## BaGa2GeSe6 in P1
HSE results
calculated band gap: 2.9 eV
experiment: BaGa2GeSe6 (trigonal, R3): band gap 2.22 eV

## spinel AgInCr4S8
r²SCAN results
volume: 19 A^3/atom

## CaMg8Hg3Zn4S16 in I-4m2
r2SCANh results
volume: 23 A^3/atom

## Ca4Pd3Cu in Pmm2, interstitial beryllium (Be_{i})
r²SCAN results
single-atom beryllium binding energy in the host: -1.01 eV
volume occupied by a single inserted Be atom: 7.6 Å³
change in total magnetic moment of the cell on adding one Be atom: 0.00 μ_B

## CaB2O4 in Pbcn
HSE results
heat of formation: -2.8 eV atom⁻¹
experiment: formation enthalpy -2027.1 kJ/mol (298 K)

## MnCo5Al4 in P4/mmm, (105) face
r²SCAN results
electron work function: 4.6 eV

## V3W in Cmmm
r²SCAN results
calculated band gap: 0.0 eV

## Sn5Se7 in C2/m
r²SCAN results
bulk modulus B: 28 GPa

## SrV3O8 in C2/m
HSE results
remark: the magnetic order is undecided
largest site-resolved magnetic moment: 0.77 μ_B
net magnetization: 0.07 T
E(lowest non-FM order) − E(FM): 0.0 meV per magnetic atom

## V5O12 in P2_1/c
r2SCAN+U results
Li insertion capacity: 59 mAh/g

## Zr2Ge in I4/mcm
r2SCAN+rVV10 results
bulk modulus B: 130 GPa

## FeAg24Sn7 in Imm2
r²SCAN results
heat of formation: 0.1 eV atom⁻¹